Computed values

When the (110) CsCl-type MnRh surface (12.7 Å thick film) is calculated with r²SCAN+rVV10, the density of states within about 0.2 eV of the Fermi level is 0.833 states/eV per atom, the spin polarisation near the Fermi level is 47.37 % and the largest spin moment on one atom is 4.100 μB.
We ran LDA on CoNiO4 (#10) and found that its net magnetic moment is 0.15 μB per atom.
When a neutral As-on-Bi antisite in InGaAsBi (R3m) (28-atom cell) is calculated with B3LYP, the theoretical widest gap near the Fermi level is 0.794 eV and the theoretical gap between filled and empty levels is 0.794 eV.
We ran PBE+D3(BJ) on Cl_Te (3-fold site) in PtPdTe2S2 (#6) (1-in-8 replacement) and found that its density of states within about 0.4 eV of the Fermi level is 0.350 states/eV per atom.